{"compound": "cubic BAs", "space_group": "F-43m", "system": "interstitial F, with the pure elements as reservoirs", "method": "rev-vdW-DF2 with HSE06 band edges", "remark": "a lower state may be missing; not checked against measurements", "midgap formation energy [eV]": 0.86, "lowest-formation-energy charge state at midgap [e]": -1}
{"compound": "3R-moly disulfide", "space_group": "R3m, no. 160", "system": "As replacing Mo (As_{Mo}), with the pure elements as reservoirs", "method": "HSE06", "remark": "a hybrid suits this metal reservoir poorly; not checked against measurements", "midgap formation energy [eV]": 5.48, "lowest-formation-energy charge state at midgap [e]": -1, "ΔE_f(q = 0) with the Fermi energy at the VBM [eV]": 6.01, "ΔE_f(q = -1) with the Fermi energy at the VBM [eV]": 6.15, "ΔE_f(q = -2) with the Fermi energy at the VBM [eV]": 7.46}
{"compound": "zinc-blende GeSi", "system": "H interstitial (H_{i}), with the pure elements as reservoirs", "method": "HSE06", "remark": "not checked against measurements", "midgap formation energy [eV]": 1.49, "lowest-formation-energy charge state at midgap [e]": -1, "ΔE_f(q = +1) with the Fermi energy at the VBM [eV]": 1.05, "ΔE_f(q = -1) with the Fermi energy at the VBM [eV]": 2.04}
{"compound": "α-tellurium(IV) oxide", "space_group": "P41212, no. 92", "system": "Na replacing Te (Na_{Te}), with the pure elements as reservoirs", "method": "r2SCAN with HSE06 band edges", "remark": "not checked against measurements", "midgap formation energy [eV]": -0.48, "lowest-formation-energy charge state at midgap [e]": -3}
{"compound": "In4AsP3", "space_group": "P-43m, no. 215", "system": "H replacing P (H_{P}), an ordered alloy, with the pure elements as reservoirs", "method": "HSE06", "remark": "not checked against measurements", "midgap formation energy [eV]": 2.45, "lowest-formation-energy charge state at midgap [e]": 0.00, "ΔE_f(q = +2) with the Fermi energy at the VBM [eV]": 1.38, "ΔE_f(q = 0) with the Fermi energy at the VBM [eV]": 2.45}
{"compound": "Al7GaN8", "space_group": "Cm, no. 8", "system": "Ge replacing Ga (Ge_{Ga}), an ordered alloy, with the pure elements as reservoirs", "method": "r2SCAN with HSE06 band edges", "remark": "not checked against measurements", "midgap formation energy [eV]": 0.90, "lowest-formation-energy charge state at midgap [e]": 1}
{"compound": "yttrium aluminum garnet (Y3Al5O12)", "system": "Ga replacing Y (Ga_{Y}), with the pure elements as reservoirs", "method": "r2SCAN with HSE06 band edges", "remark": "not checked against measurements", "midgap formation energy [eV]": 6.52, "lowest-formation-energy charge state at midgap [e]": 0.00}
{"compound": "tetragonal PbTiO3", "space_group": "P4mm", "system": "interstitial H, with the pure elements as reservoirs", "method": "r2SCAN with HSE06 band edges", "remark": "a lower state may be missing; not checked against measurements", "midgap formation energy [eV]": 0.25, "lowest-formation-energy charge state at midgap [e]": 1}
{"compound": "GeSi3", "space_group": "P-4m2", "system": "Y on Ge's site, an ordered alloy, with the pure elements as reservoirs", "method": "r2SCAN with HSE06 band edges", "remark": "not converged with the cell's size; not checked against measurements", "midgap formation energy [eV]": 2.30, "lowest-formation-energy charge state at midgap [e]": -1}
{"compound": "alpha-trisilicon tetranitride", "system": "B interstitial (B_{i}), with the pure elements as reservoirs", "method": "r2SCAN with HSE06 band edges", "remark": "a lower state may be missing; the guest may have taken a host atom's site; not checked against measurements", "midgap formation energy [eV]": 5.37, "lowest-formation-energy charge state at midgap [e]": 1}
{"compound": "tetragonal BaTiO3", "space_group": "P4mm", "system": "interstitial Zn, with the pure elements as reservoirs", "method": "rev-vdW-DF2 with HSE06 band edges", "remark": "the perfect host is probably unstable at 0 K; a lower state may be missing; not checked against measurements", "midgap formation energy [eV]": 1.76, "lowest-formation-energy charge state at midgap [e]": 2}
{"compound": "AlIn3As4", "space_group": "P-43m, no. 215", "system": "Ge replacing In (Ge_{In}), an ordered alloy, with the pure elements as reservoirs", "method": "r2SCAN+rVV10 with HSE06 band edges", "remark": "not checked against measurements", "midgap formation energy [eV]": 0.79, "lowest-formation-energy charge state at midgap [e]": 1}
{"compound": "cristobalite-like GeSe2", "space_group": "I-42d", "system": "Cr on Ge's site, with the pure elements as reservoirs", "method": "rev-vdW-DF2 with HSE06 band edges", "remark": "not checked against measurements", "midgap formation energy [eV]": 0.18, "lowest-formation-energy charge state at midgap [e]": 0.00}
{"compound": "c-diindium trioxide", "system": "Fe interstitial (Fe_{i}), with the pure elements as reservoirs", "method": "rev-vdW-DF2 with HSE06 band edges", "remark": "a lower state may be missing; an unsure finite-size correction; not checked against measurements", "midgap formation energy [eV]": -0.05, "lowest-formation-energy charge state at midgap [e]": 3}
{"compound": "rutile titanium(IV) oxide", "system": "Ni interstitial (Ni_{i}), with the pure elements as reservoirs", "method": "HSE06", "remark": "a lower state may be missing; a hybrid suits this metal reservoir poorly; not checked against measurements", "midgap formation energy [eV]": -1.46, "lowest-formation-energy charge state at midgap [e]": 2, "ΔE_f(q = +4) with the Fermi energy at the VBM [eV]": -7.14, "ΔE_f(q = +3) with the Fermi energy at the VBM [eV]": -6.32, "ΔE_f(q = +2) with the Fermi energy at the VBM [eV]": -4.87, "ΔE_f(q = 0) with the Fermi energy at the VBM [eV]": 1.89}
{"compound": "rhombohedral germanium(II) telluride", "system": "Be replacing Ge (Be_{Ge}), with the pure elements as reservoirs", "method": "HSE06", "remark": "not checked against measurements", "midgap formation energy [eV]": -0.04, "lowest-formation-energy charge state at midgap [e]": 0.00, "ΔE_f(q = 0) with the Fermi energy at the VBM [eV]": -0.04}
{"compound": "3C-carborundum", "system": "Re replacing Si (Re_{Si}), with the pure elements as reservoirs", "method": "r2SCAN with HSE06 band edges", "remark": "not checked against measurements", "midgap formation energy [eV]": 3.87, "lowest-formation-energy charge state at midgap [e]": 1}
{"compound": "diamond-cubic Ge", "space_group": "Fd-3m", "system": "Ir on Ge's site, with the pure elements as reservoirs", "method": "r2SCAN with HSE06 band edges", "remark": "an unsure finite-size correction; not checked against measurements", "midgap formation energy [eV]": 0.83, "lowest-formation-energy charge state at midgap [e]": 0.00}
{"compound": "indium monophosphide", "system": "H interstitial (H_{i}), with the pure elements as reservoirs", "method": "rev-vdW-DF2 with HSE06 band edges", "remark": "not checked against measurements", "midgap formation energy [eV]": 0.98, "lowest-formation-energy charge state at midgap [e]": 1}
{"compound": "Al3YN4", "space_group": "Cm, no. 8", "system": "Fe replacing Al (Fe_{Al}), an ordered alloy, on the 2a site with 4 N neighbours at a mean 1.96 Å, with the pure elements as reservoirs", "method": "rev-vdW-DF2 with HSE06 band edges", "remark": "not checked against measurements", "midgap formation energy [eV]": 3.29, "lowest-formation-energy charge state at midgap [e]": 0.00}
{"compound": "zinc-blende cadmium monosulfide", "space_group": "F-43m, no. 216", "system": "Ge replacing S (Ge_{S}), with the pure elements as reservoirs", "method": "HSE06", "remark": "not checked against measurements", "midgap formation energy [eV]": 4.12, "lowest-formation-energy charge state at midgap [e]": 2, "ΔE_f(q = +4) with the Fermi energy at the VBM [eV]": 0.36, "ΔE_f(q = +2) with the Fermi energy at the VBM [eV]": 2.02, "ΔE_f(q = 0) with the Fermi energy at the VBM [eV]": 4.15, "ΔE_f(q = -1) with the Fermi energy at the VBM [eV]": 5.87}
{"compound": "tungstia", "space_group": "P21/c, no. 14", "system": "C replacing O (C_{O}), on the 4e site with 2 W neighbours at a mean 1.97 Å, with the pure elements as reservoirs", "method": "rev-vdW-DF2 with HSE06 band edges", "remark": "a lower state may be missing; an unsure finite-size correction; not checked against measurements", "midgap formation energy [eV]": -2.19, "lowest-formation-energy charge state at midgap [e]": 6}
{"compound": "dizinc stannate", "space_group": "P4122, no. 91", "system": "Pb replacing Zn (Pb_{Zn}), on the 4c site with 4 O neighbours at a mean 1.99 Å, with the pure elements as reservoirs", "method": "HSE06", "remark": "not checked against measurements", "midgap formation energy [eV]": 2.00, "lowest-formation-energy charge state at midgap [e]": 1, "ΔE_f(q = +2) with the Fermi energy at the VBM [eV]": -1.25, "ΔE_f(q = +1) with the Fermi energy at the VBM [eV]": 0.34, "ΔE_f(q = 0) with the Fermi energy at the VBM [eV]": 2.25}
{"compound": "CuAu-ordered AlGaAs2", "space_group": "P-4m2, no. 115", "system": "S replacing As (S_{As}), an ordered alloy, with the pure elements as reservoirs", "method": "rev-vdW-DF2 with HSE06 band edges", "remark": "not checked against measurements", "midgap formation energy [eV]": -0.46, "lowest-formation-energy charge state at midgap [e]": 1}
{"compound": "MgO", "space_group": "Fm-3m", "system": "interstitial Cu, with the pure elements as reservoirs", "method": "rev-vdW-DF2 with HSE06 band edges", "remark": "a lower state may be missing; not checked against measurements", "midgap formation energy [eV]": 6.95, "lowest-formation-energy charge state at midgap [e]": 1}
{"compound": "zinc-blende InAs", "space_group": "F-43m", "system": "Si on In's site, with the pure elements as reservoirs", "method": "HSE06", "remark": "not checked against measurements", "midgap formation energy [eV]": 0.47, "lowest-formation-energy charge state at midgap [e]": 1, "ΔE_f(q = +1) with the Fermi energy at the VBM [eV]": 0.26}
{"compound": "wurtzite beryllium monoxide", "system": "Si interstitial (Si_{i}), with the pure elements as reservoirs", "method": "rev-vdW-DF2 with HSE06 band edges", "remark": "a lower state may be missing; an unsure finite-size correction; not checked against measurements", "midgap formation energy [eV]": 10.28, "lowest-formation-energy charge state at midgap [e]": 2}
{"compound": "o-hafnium(IV) oxide", "space_group": "Pca21, no. 29", "system": "Ca replacing Hf (Ca_{Hf}), with the pure elements as reservoirs", "method": "rev-vdW-DF2 with HSE06 band edges", "remark": "not checked against measurements", "midgap formation energy [eV]": 2.55, "lowest-formation-energy charge state at midgap [e]": -2}
{"compound": "hafnium zirconate", "space_group": "P-1, no. 2", "system": "N interstitial (N_{i}), an ordered alloy, with the pure elements as reservoirs", "method": "r2SCAN with HSE06 band edges", "remark": "a lower state may be missing; not checked against measurements", "midgap formation energy [eV]": 4.32, "lowest-formation-energy charge state at midgap [e]": -1}
{"compound": "β-gallium sesquioxide", "system": "Fe replacing Ga (Fe_{Ga}), on the 4i site with 6 O neighbours at a mean 2.00 Å, with the pure elements as reservoirs", "method": "r2SCAN with HSE06 band edges", "remark": "not checked against measurements", "midgap formation energy [eV]": 1.26, "lowest-formation-energy charge state at midgap [e]": 0.00}
{"compound": "cubic Y2O3", "space_group": "Ia-3", "system": "interstitial As, with the pure elements as reservoirs", "method": "rev-vdW-DF2 with HSE06 band edges", "remark": "a lower state may be missing; not checked against measurements", "midgap formation energy [eV]": 4.06, "lowest-formation-energy charge state at midgap [e]": 1}
{"compound": "2H-WS2", "space_group": "P63/mmc", "system": "Rh on W's site, with the pure elements as reservoirs", "method": "rev-vdW-DF2 with HSE06 band edges", "remark": "not checked against measurements", "midgap formation energy [eV]": 3.71, "lowest-formation-energy charge state at midgap [e]": -1}